Calculated properties

Crystal; Space group; Case; Theory; Remark; Electron effective mass [m0]
TiGe₂O₆; C2; -; optB88-vdW; -; 1.35
Zn₄InScO₇; P6₃/mmc; -; DFT-LDA; -; 0.20
NaOH; Pbcm; +1.5% biaxial strain in the (010) plane, other dimensions held; GGA-PBE; -; 0.43
Zr₂TiSiO₈; I4̄; -; PBE+U; -; 2.83
BaFCl; P4/nmm; -1.5% equibiaxial strain in (100), other strain components zero; GLLB-SC; -; 0.54
Ba₄Ti₃O₁₀; Cmce; +1.2% uniaxial strain parallel to [010]; GGA-PBEsol; -; 0.64
InSe; -; freestanding sheet; GGA-PBE; -; 0.18
GaAlP₂; P3m1; +1% strain along [0001], no Poisson relaxation; GLLB-SC; -; 0.30
MnZnS₂; Cm; -; DFT-LDA; doubtful; 1.08
Si₂N₂O; Imm2; -; PBE+U; -; 0.55
HfZr₂TiO₈; I4̄2m; +1.6% uniaxial strain parallel to [001]; r²SCAN; doubtful; 3.06
InSbS₃; R3m; -; TPSS; -; 0.26
SnSi₃O₈; C2; -; GGA-PBEsol; doubtful; 0.75
LiZnPO₄; I4̄; +2% uniaxial strain parallel to [001]; GGA-PBE; -; 0.53
WMo3O12; Pm; +3% biaxial strain in the (001) plane; rev-vdW-DF2; -; 1.36
Li₂VNbO₆; R3̄; -; PBE+U; doubtful; 0.60